First-principles data

tetragonal PtGe₄ (101) surface (P4/nbm), 5.7 Å film | DFT-PBEsol | mean distance to the closest neighbouring atom: 2.515 Å | distance between the top and bottom atomic planes of the slab: 4.441 Å | shortest nearest-neighbor distance: 2.473 Å
NaBiTe2 (R3m), (11-20) surface, 5.2 Å film | PBE0@PBE | CBM depth below vacuum: 3.81 eV
trigonal AlIn₂NP₂ (112̄0) surface (P3m1), 5.8 Å film | DFT (r2SCAN) | valence band maximum below the vacuum level: 5.28 eV
CoNiSi4 (I41/amd) | DFT-PBEsol | E_f: -0.55 eV per atom
orthorhombic Ag₄KCs₃O₄ (Imm2) | DFT-PBEsol | volume: 25.3 A^3/atom
L12 FeNi₃ (Pm3̄m), neutral point defect Vac_{Ni}, 32-atom cell | DFT-PBE | DOS within ~0.4 eV of E_F: 0.878 states/eV per atom | spin polarisation of the electronic states near the Fermi level: -57.45 % | total spin magnetic moment of the cell: 38.1 μB | highest spin moment of any atom: 2.951 μB
monoclinic Sn₃SiO₈ (C2) | rigid-ion Morse (force field) | θ_D from the mean sound velocity: 474.2 K
orthorhombic CaLiN (010) surface (Pnma), 7.3 Å film | TPSS (remark: doubtful: it includes the strain energy of another functional's geometry) | surface energy γ: 1.00 J m-2
orthorhombic CsCNS (100) surface (Pnma), 11.9 Å film | DFT-PBEsol | CBM depth below vacuum: 1.32 eV
monoclinic TiHf₄C₅ (100) surface (C2/m), 13.9 Å film | PET-MAD-S 1.6 (machine-learned potential) | surface energy γ: 4.23 J m-2
Ge7Si5 (Cm), neutral Si vacancy (site 4 of 5), 36-atom cell, Si-rich | DFT-PBE (remark: doubtful: it includes the strain energy of another functional's geometry) | formation energy E_f: 2.23 eV
orthorhombic TaLiO₃ (100) surface (Cmcm), 6.6 Å film | DFT-PBEsol | valence band maximum below the vacuum level: 7.90 eV